Crystal & Space group & System & Functional & Remark & Result \\
\hline
Ru(0001) with one hcp-bound O atom per four top-layer Ru atoms (2×2 periodicity) & - & N atom (bonded to 2 C and Hf; one of 2 alike) of intact adsorbed Hf(NEtMe)4, coverage 0.57 per nm² & PBEsol ΔSCF on r2SCAN+rVV10 geometries & not checked against measurements & core-level N 1s binding-energy shift (relative to N bonded to 2 C and Hf in gaseous Hf(NEtMe)4, after adding the adsorbate-free surface's work function) 0.36 eV \\
amorphous Ga-Zn oxide (Ga:Zn = 1:2) & - & Zn atom (neighbours O at 1.92, 1.94 and 2.27 Å; H at 1.58 Å; nearest metal Zn at 2.73 Å; 1.58 Å from the defect) at interstitial H (charge -1; as H on metal; nearest metals Zn at 1.6 Å, Zn at 2.0 Å, Zn at 2.7 Å, Zn at 2.9 Å and Zn at 3.0 Å) & LAK on r2SCAN geometries & such values missed their lab check; a learned potential made the glass; usually not the lowest form at this charge; includes a lasting rearrangement of the glass & ⁶⁷Zn NMR quadrupolar coupling parameter C_Q 36.2 MHz; asymmetry parameter η of the electric field gradient tensor 0.80 \\
rock salt ZnO with Na on 25% of the cation sites and In on 25% of the cation sites & - & stress-free, one quasi-random Zn24Na12In12O48 cell & PBEsol & not checked against measurements & a 4.456 Å \\
planar-constrained hexagonal h-GaN with 8.33% of the cations replaced by Mg and 8.33% by Si & - & clamped to the wurtzite phase's (0001) plane at +2% biaxial strain, one quasi-random Ga40Mg4Si4N48 cell & r2SCAN+rVV10 & not checked against measurements & a 3.233 Å; lattice constant c 4.777 Å \\
indium gallium oxide (amorphous, 1 In per 5 Ga) & - & Ga atom (neighbours O at 1.82, 1.82, 1.84 and 1.89 Å; nearest metal Ga at 3.15 Å), defect-free, quenched sample 6 & r2SCAN & not checked against measurements; a learned potential made the glass & initial-state chemical shift of the Ga 1s binding energy from its mean in the defect-free film 0.10 eV \\
cassiterite (SnO$_2$) & - & Co-on-Sn substitution, charge -1, spin 2, about D2h symmetry, nucleus: Sn with 6 O at 2.04 to 2.09 Å, 3.15 Å from the atom with the most spin, mean of 2 alike & DD-PBE0 on HSE06 geometries & the isotropic part lacks core polarization & a$_{iso}$(¹¹⁹Sn) 37.0 MHz; anisotropic ¹¹⁹Sn hyperfine coupling constant b (A∥ = a + 2b) 0.54 MHz \\
homogeneous gas-phase protolytic reaction between IrH(PF₃)₄ and HCl producing IrCl(PF₃)₄ and H₂ & - & - & transition-state theory with Eckart tunneling on ωB97M-V//ωB97X-D3(BJ) & this method missed its lab check on rates; a lower saddle may exist & log₁₀ of the rate coefficient in cm³ molecule⁻¹ s⁻¹ at 100 °C in the high-pressure limit -38.9; log₁₀ of the rate coefficient in cm³ molecule⁻¹ s⁻¹ at 200 °C in the high-pressure limit -33.4; log₁₀ of the rate coefficient in cm³ molecule⁻¹ s⁻¹ at 300 °C in the high-pressure limit -29.8; log₁₀ of the rate coefficient in cm³ molecule⁻¹ s⁻¹ at 400 °C in the high-pressure limit -27.2 \\
fragmentation of surface-bound Al(C$_2$H$_5$)$_3$ into Al(C$_2$H$_5$)$_2$ and C$_2$H$_5$ adsorbates on Al-terminated Al$_3$Ti(110) after preadsorption of 17.9 × 10¹⁴ Ti atoms/cm² & - & 1.4 nm² cell & optB88-vdW//rev-vdW-DF2 & the same calculation in rev-vdW-DF2 missed its lab check on clean surfaces' barriers; the program warned about an electronic state; an adsorbed state may be short-lived; it may split as it lands; no saddle, and the path may rise further & activation energy along the proposed path, from the adsorbed reactant 0.03 eV \\
ordered Hf$_{0.5}$Zr$_{0.5}$O$_2$ & Pc, no. 7 & Mg-on-Hf substitution neighboring a Ta-on-Hf substitution, polar orthorhombic phase, Hf and Zr in alternate (001) planes, charge 0, spin 1/2, about C1 symmetry, nucleus: O with 2 Zr at 2.05 to 2.13 Å and 1 Hf at 2.15 Å, 2.8 Å from the atom with the most spin & r2SCAN on HSE06 geometries & - & electric quadrupole interaction constant eQV_zz/h of O-17 2.03 MHz; local spin population from Voronoi analysis 0.025 electrons \\
adsorbate-free Ti(0001) surface & - & ordered monolayer of the carboxylic acid C7H6O2 (R-COOH → RCOO* + ½ H2, R = phenyl), 4.49 molecules per nm², 2 per cell & r2SCAN+rVV10 on rev-vdW-DF2 geometries & this kind of calculation missed its lab check; r2SCAN+rVV10's magnetism here may be an artefact; such changes were mostly too negative; a carboxylate has bent over, and binds through its carbon too; without spin, though the layer may be magnetic & WF shift vs. uncoated substrate -1.58 eV \\
amorphous phase of In-Ga-Zn-O with 3:2:1 cation stoichiometry & - & O atom (bonded to 2 In and 1 Ga; 2.88 Å from the defect) at interstitial H (charge -1; as H on metal; nearest metals Zn at 1.8 Å, In at 1.9 Å, Ga at 2.6 Å, Ga at 3.0 Å and In at 3.0 Å) & HSE06 on r2SCAN geometries & such values missed their lab check; a learned potential made the glass; usually not the lowest form at this charge & electric quadrupole coupling constant C_Q of the O-17 nucleus 5.14 MHz \\
monoclinic HfO$_2$ & - & W-on-Hf substitution neighboring an O vacancy defect, charge +1, spin 1/2, on the O site with 4 Hf at a mean 2.20 Å, about C1 symmetry, nucleus: Hf with 6 O at 2.03 to 2.25 Å, 3.38 Å from the atom with the most spin & HSE06 & hardly checked against measurements for such a metal; the isotropic part lacks core polarization & isotropic hyperfine coupling constant of ¹⁷⁷Hf -8.76 MHz; ¹⁷⁷Hf anisotropic hyperfine parameter b (A∥ = a + 2b) -1.30 MHz \\